Calculated properties

TPSS run on D023 HfAl3 finished: DOS within ~0.2 eV of EF = 0.293 states/eV per atom
optB88-vdW run on Co3Pd (space group C2/m), -0.75% biaxial strain in the (001) plane finished: net magnetization = 1.33 μB/atom